Mo2 N3 W1 (P6_3/mmc), under 5 GPa by DFT (PBEsol) => volume 9.7 Å³/atom
C1 N4 Nb4 W1 (P3m1) by PET-OMat-S (machine-learned potential) (remark: without LO-TO splitting) => top optical phonon 691 cm-1
F3 Li1 Zn1 (Cmcm), under 4 GPa by DFT (PBE) => volume 10.1 Å³/atom
zinc indium selenide (ZnIn2Se4) (Fd-3m) by r2SCAN meta-GGA => density 5.814 g/cm³, mean distance to the nearest neighbour 2.571 Å, lattice constant a 11.18 Å, shortest distance from In to another atom 2.748 Å; vs experiment: ZnIn2Se4 (defect chalcopyrite, I-4): density 5.44 g/cm³
SrLaInO4 (I4mm) by DFT (PBE) => hole mass (harmonic mean over directions) 0.816 m_e
HfTiO4 (Pmn21), +0.75% biaxial strain in the (001) plane by DFT (PBEsol) => lattice constant a 3.911 Å, lattice constant b 6.255 Å, lattice constant c 9.113 Å, density 4.325 g/cm³, mean distance to the nearest neighbour 1.884 Å, shortest distance from Ti to its first shell of neighbours 1.791 Å; vs experiment: unstrained HfTiO4 (Pbcn): density 7.21 g/cm³
tin carbide (SnC) (P6_3mc), P63mc symmetry prior to optimization by MACE-MPA-0 (machine-learned potential) => energy of formation 0.74 eV/atom
GaAlSb2 (C2/m), +2% biaxial strain in the (001) plane, other dimensions held by DFT (PBE) => mean in-plane stress, positive in tension 2.436 GPa
Se (P3121) by DFT-LDA (remark: doubtful: the gap is so narrow that the bands may be inverted) => mean electron mass 0.06 m_e
ordered Hf0.25Zr0.75O2 (Pmm2) by r2SCAN meta-GGA (remark: doubtful: it includes the strain energy of another functional's geometry) => energy of formation -3.80 eV/atom
ordered Na0.5Li0.5NbO2 (P-3m1) by DFT (PBE) => hole mass (harmonic mean over directions) 0.679 m_e, shear modulus (Hill average) 98.49 GPa, Young's modulus (Hill average) 242.9 GPa, elastic constant C11 388.3 GPa, elastic constant C12 106.0 GPa
Ge1 N2 O1 Si1 (Cc), +1% uniaxial deformation along [100] by DFT (PBE) (remark: doubtful) => hole mass (harmonic mean over directions) 4.481 m_e
Lu1 O6 Se1 Ti1 (P312), under 8 GPa by DFT (PBE) => change in volume -4.825 %
Ag1 H8 Li2 N4 Na1 (C2), +3.6% [001] uniaxial strain, lateral dimensions fixed by DFT (PBEsol) => mean distance to the nearest neighbour 1.309 Å, shortest distance from N to its first shell of neighbours 1.031 Å, longest distance from N to its first shell of neighbours 1.039 Å
Bi2 Fe1 O6 Ti1 (Amm2), (001) biaxial strain, ε∥ = -4.5%, ε⊥ = 0 by DFT (PBE) => computed band gap 0.00 eV
VTa2Si6 (Fmmm) by DFT (PBE) => energy of formation -0.38 eV/atom